Computed values

Compound; Space group; Case; Theory; Remark; Maximum magnetic moment per atomic site [μ_B]
NbSi2; P6222; free-standing 0.87 nm diameter [0001] nanowire, 27 atoms per repeat, as Nb9Si18; PBEsol on rescaled r2SCAN geometries; "partly reconstructed from the ideal cut; functionals differ widely on its moments"; 0.00